Calculated properties

We ran hybrid DFT (HSE06) on orthorhombic K5O2Br [No. 63] and found that its computed direct gap Eg^dir is 2.05 eV and its computed band-gap energy (incl. SOC) is 2.05 eV.